Calculated properties

We ran r²SCAN+rVV10 on Si₂C₃ (R3m) (at 4 GPa) (remark: doubtful: the cell's symmetry or starting geometry may have kept it from a lower structure) and found that its density of states within about 0.2 eV of the Fermi energy is 0.121 states/eV per atom.